Simulation summary

The reaction H* + H* → H2(g) (recombinative desorption) at two bonded surface atoms (Ga-H and P-H) on otherwise clean GaP(110) (1.25 nm² cell) was studied in RPBE//r2SCAN+rVV10 (remark: not checked against measurements; a state may be no true minimum), where its ΔE_r to the adsorbed state, before desorption equals 0.24 eV and its energy change on desorption of the product molecule (adsorbed → gas) equals -0.06 eV.

Within r2SCAN+rVV10//rev-vdW-DF2, the decomposition of chemisorbed or physisorbed Hf(NH2)F2 to surface-bound Hf(NH)F2 and H on Hf/N-terminated HfN(100) (remark: this method puts whole depositions too far uphill) is found to have a reaction energy for separately adsorbed reactants and products of -0.35 eV.

Within optB88-vdW//rev-vdW-DF2, the elementary step SiFI2* → SiI2* + F* on the Si-terminated ZrSi2(021) surface, axes c < a < b (remark: not checked against measurements) is found to have a reaction energy for separately adsorbed reactants and products of -0.21 eV.

Within optB88-vdW//rev-vdW-DF2, the elementary step SiBr3CH3* → SiBr2CH3* + Br* on Si-terminated MoSi2(10-11) (hexagonal phase) (remark: not checked against measurements; the surface itself rearranges) is found to have a reaction energy for separately adsorbed reactants and products of -0.82 eV.

Within optB88-vdW//rev-vdW-DF2, the bond scission of adsorbed CO2 that gives CO* and O* on iridium (100) (remark: not checked against measurements) is found to have a reaction energy for separately adsorbed reactants and products of -0.95 eV.

dissociation of adsorbed C2H2 into 2 adsorbed CH on the Si-terminated Mo3Si(110) surface precovered with 11.8 N per nm² (1.35 nm² cell) was studied in RPBE//rev-vdW-DF2 (remark: not checked against measurements; the surface itself rearranges; the layer rearranges into a higher form than its reference, and a lower one may exist; the layer has a lower arrangement that the search missed; may include a further rebuilding of the surface), where its reaction energy for separately adsorbed reactants and products equals -0.91 eV.

Within RPBE//r2SCAN+rVV10, the reaction OH* + H* → H2O(g) (recombinative desorption) at two neighbouring top atoms (In-OH and In-H) on otherwise H-covered InN(0001) (H on three top atoms in four, 1.30 nm² cell) (remark: not checked against measurements; a structure isn't fully relaxed; its electronic state is in doubt; the surface rearranged as it relaxed) is found to have an energy of reaction to the adsorbed products (desorption not included) of 0.18 eV and an energy needed to release the adsorbed product into the gas phase of 0.49 eV.

The reaction Si-O + CH3OH → Si-OCH3 + H-O of one molecule with one Si-O bond in borophosphosilicate glass with three B and two P to 14 Si (modelled as Si28B6P4O75) (mean over 3 typical bonds) was studied in rev-vdW-DF2 on r2SCAN+rVV10 geometries (remark: the same calculation in r2SCAN+rVV10 missed its lab check on reaction energies; the glass is a bond-switching model), where its ΔE_rxn (vs. free molecule + empty glass, negative = favourable) equals 0.50 eV.

the reaction Mo(N(CH3)2)3(NH)* → Mo(N(CH3)2)2(NH)* + N(CH3)2* on Mo/N-terminated β-Mo2N(001) was studied in optB88-vdW//rev-vdW-DF2 (remark: this method puts whole depositions too far uphill), where its reaction energy for separately adsorbed reactants and products equals 0.13 eV.

The reaction As (adatom) + P (top layer) → As (top layer) + P (adatom) (an adatom's exchange into the top layer) on clean GaP (110) facet (1.25 nm² cell) was studied in HSE06-D3(BJ)//r2SCAN+rVV10 (remark: not checked against measurements), where its E_rxn equals 0.33 eV.

Within RPBE//rev-vdW-DF2, the reaction SiH3Cl* → SiH2Cl* + H* on Si-terminated NbSi2(10-12) precovered with 7.8 CH3O per nm² (1.53 nm² cell) (remark: not checked against measurements; the surface itself rearranges; an adsorbed state may be short-lived; it may split as it lands) is found to have a reaction energy for separately adsorbed reactants and products of 1.02 eV.

the reaction Rh(CH3C(O)CHC(CH2)O)(acac)2* → Rh(acac)2* + CH3C(O)CHC(CH2)O* on Rh(111) precovered with 23.5 B per nm² (1.57 nm² cell, acac: acetylacetonate) was studied in RPBE//rev-vdW-DF2 (remark: this method puts whole depositions too far uphill; the surface itself rearranges; the layer rearranges into a lower form than its reference; the layer rearranges into a higher form than its reference, and a lower one may exist; the layer has a lower arrangement that the search missed; the search may have missed a lower arrangement of the layer), where its reaction energy for separately adsorbed reactants and products equals -2.43 eV.